First-principles data

Formula, Space group, Method, Remark, Energy relative to the composition-weighted average of LaYNb2O8 and LaYTa2O8 in their C2 forms [meV/atom]
monoclinic LaYTaNbO8, C2, DFT (PBE), doubtful: it includes the strain energy of another functional's geometry, 0.680